First-principles data

IrPtSi (F-43m) by HSE03 → DOS near EF (about ±0.4 eV) 0.268 states/eV per atom
Ca3Pd2As4 (C2/m), neutral Ca-on-Pd antisite, 36-atom cell by HISS → DOS near EF (about ±0.4 eV) 0.186 states/eV per atom
germanium monophosphide (GeP), 2D form by rev-vdW-DF2 → ionization energy 6.08 eV
Ga2LaPt, (001)-oriented slab, thickness: approx. 9 Å, indexing: ordered cell, substitution: In for outermost Ga by GGA-PBEsol → average nearest-neighbor distance 2.681 Å, thickness d from the bottommost to the topmost atom 7.535 Å, first-neighbor distance from a substitutional site to the film's host atoms 2.641 Å
BiS2Sb3Se4 (Pm) by PET-OMat-S+D3(BJ) (machine-learned potential) → GH 17.11 GPa, modulus of elasticity (Hill average) 44.11 GPa, highest zone-center phonon frequency of the computed cell 251.4 cm^-1, ΔH_mix relative to Sb2SSe2 (R3m) and Bi2SSe2 (R3m) 1.842 meV/atom, Hill-averaged Poisson ratio 0.289
CaPdMnGe2 (I-4m2), (100) surface, 4.1 Å film by GGA-PBEsol → work function φ 3.82 eV
Cl3TlZn (C2/m), neutral zinc monovacancy (V_Zn), 30-atom supercell, referenced to the pure elements by MACE-MPA-0 (machine-learned potential) → defect formation enthalpy ΔHf 3.98 eV
Sn2TiO4 (P42/mbc), Mo substituting for Sn, 1 in 8 by r²SCAN → substitution energy E_sub 2.09 eV